DFT results

We ran DFT (r2SCAN) on Fe32Ga4Al7Si21 (R3m) and found that its V/N is 10.6 Å³ per atom. When a neutral vacancy on the Pt sublattice in Ta₅NbIr₄Pt₂Al₄Sb₂ (C222) is calculated with DFT (r2SCAN), the M_tot(with vacancy) − M_tot(pristine) is 0.00 μ_B. We ran DFT (r2SCAN) on WNiPd (Pmmn) and found that its G-modulus is 111 GPa and its elastic modulus (E) is 292 GPa. We ran DFT (r2SCAN) on the (101) face of Mg₃Se₂S (Cc) and found that its specific surface energy is 0.58 J/m2. We ran hybrid DFT (HSE06) on YTiNbO₆ (P2₁/c) and found that its calculated minimum direct band gap is 4.95 eV and its calculated band-gap energy (incl. SOC) is 4.95 eV. We ran DFT (PBEsol) on ordered MoGe₀.₇₅Si₁.₂₅ (P4/nmm) (compare: mixture) and found that its volume calculated with the PBEsol functional is 13.85 Å³ per atom and its formation energy calculated with the PBEsol functional is -0.458 eV atom⁻¹. When Nd23Al6Zr5N24 (P-3m1) is calculated with DFT (r2SCAN), the V/N is 17.1 Å³ per atom. When alpha-MnTe (P63/mmc) is calculated with hybrid DFT (HSE06), the calculated E_gap is 1.35 eV. In experiments on MnTe (P63/mmc), the band gap is 1.3 eV (NiAs type). We ran r2SCAN+rVV10 on Sr₅Ta₆O₂₀ (P2₁) and found that its G-modulus is 81 GPa and its elastic modulus (E) is 200 GPa. When TiNbNi₆ (Pmm2) is calculated with RPA on RPBE's orbitals, for r2SCAN's lowest face, the RPA surface energy is 2.51 J/m2. When Mg₁₀Ni₅Sc₄O₂₁ (C2/m) is calculated with hybrid DFT (HSE06), the calculated E_gap is 5.27 eV. We ran r2SCAN+U on K₂FeGeSi₂O₉ (P-1) (remark: the magnetic order is undecided) and found that its total magnetic moment per atom is 0.27 μB/atom. When KLiCuTaS4 (Ama2) is calculated with DFT (r2SCAN), the density ρ is 3.45 g/cm³, the E_compound − E_competing phases is 25 meV/atom and the cohesive energy is 4.46 eV atom⁻¹. When the (01-11) face of BaSr₂As₂ (P-3m1) is calculated with DFT (r2SCAN), the specific surface energy is 0.45 J/m2. We ran DFT (r2SCAN) on Hf₁₅Os₁₆ (Fm-3m) (spin polarization neglected) and found that its V/N is 17.3 Å³ per atom. When SrRuO₃ (Cmcm) is calculated with DFT (r2SCAN), the Wulff-averaged surface energy is 1.02 J/m2, the proportion of the equilibrium particle surface occupied by the dominant facet type is 32 %, the flatness of the crystal's equilibrium form is 1.21, the elongation of the crystal's equilibrium form is 1.07, the equilibrium morphology sphericity is 0.92 and the nanoparticle formation energy (size 5 nm) is -1.839 eV atom⁻¹. When MgSc₆C₂O₆ (Fmmm) is calculated with DFT (r2SCAN), the V/N is 11.8 Å³ per atom. When CaCoSc2SbI4 (R3m) is calculated with r2SCANh, the total magnetic moment per atom is 0.00 μB/atom. When D019 LaAl₃ is calculated with r2SCAN, from the elastic constants, the longitudinal sound velocity vl (polycrystalline average) is 5.45 km s⁻¹, the polycrystalline shear wave velocity vs is 3.20 km s⁻¹ and the Debye temperature θD calculated from elastic constants is 367 K. We ran hybrid DFT (HSE06) on La₃ZnGaSeS₆ (P6₃) and found that its calculated E_gap is 2.95 eV. We ran r2SCAN+rVV10 on Ga₃BO₆ (Pnma) and found that its V/N is 9.1 Å³ per atom. We ran hybrid DFT (HSE06) on BaCaSc₂O₅ (P4/mmm) and found that its V/N is 14.1 Å³ per atom. When KCu₇S₄ (P1) is calculated with hybrid DFT (HSE06), the calculated E_gap is 1.46 eV. We ran r2SCAN+U on KWO₃ (Pm-3m) and found that its G-modulus is 125 GPa and its elastic modulus (E) is 313 GPa. When the (110) face of Pt₃Cu₂B (P4₃32) (slab: large) is calculated with DFT (r2SCAN), the E_ads of H₂O (r2SCAN) is -0.61 eV, the E_ads of NH₃ (r2SCAN) is -0.99 eV and the adsorption energy of H₂O relative to that of NH₃ at the r²SCAN level is 0.39 eV. When the (001) face of NaSrCaSiO₄F (Ima2) is calculated with DFT (r2SCAN) (remark: may be polar), the specific surface energy is 1.00 J/m2. We ran vdW-DF-cx on vacancy-ordered double perovskite Rb₂PtI₆ and found that its total magnetic moment per atom is 0.00 μB/atom. When KSc₃Zr₂S₆ (P-3m1) is calculated with DFT (r2SCAN), the B0 is 89 GPa. We ran hybrid DFT (HSE06) on GdVO4 (I41/amd) and found that its calculated minimum direct band gap is 4.62 eV, its density ρ is 5.48 g/cm³ and its E_compound − E_competing phases is -209 meV/atom. In the lab, GdVO4 (I41/amd) shows a density of 5.48 g/cm³ (zircon, single crystal). When Ca₄Ni₃V(P₂O₇)₄ (P1) (gap: own, wavelength: 589, thickness: 500) is calculated with r2SCAN+U with independent particles and r2SCAN+U's gap, at long wavelengths, the static refractive index in the independent-particle approximation is 1.74 and the static birefringence Δn (IPA) is 0.033. When the (001) face of layered perovskite Sr₂RuO₄ (I4/mmm) is calculated with DFT (r2SCAN), the ΔE_ads of undissociated H₂ at the r²SCAN level is -0.17 eV. We ran r2SCAN+rVV10 on Ba3Pt2Te (P63/mmc) and found that its density ρ is 7.28 g/cm³, its E_compound − E_competing phases is 135 meV/atom and its cohesive energy is 4.71 eV atom⁻¹.